Calculated properties

formula; system; method; remark; decades of uptake selectivity, TiSi₂(001) over SiO₂, at 150 °C; decades of uptake selectivity, TiSi₂(001) over SiO₂, at 250 °C
bare C54-TiSi2(001) versus amorphous SiO2 with 4.1 OH per nm²; "initial uptake of HfCl4 after the inhibitor (dimethylamino)trimethylsilane (100 Pa; a layer with a one-molecule gap in each cell wherever it stays), precursor at 10 Pa"; transition-state theory on r2SCAN+rVV10 (no better than guessing on published processes); "this method missed its lab check on sticking probabilities; first steps on ideal surfaces, not a film's selectivity; one patch of a glass that a learned potential made; the slab has a lower form; this approach missed its lab check on selectivity; uptake on SiO2 may be too high; uptake on TiSi2(001) is rough"; 1.5; 2.0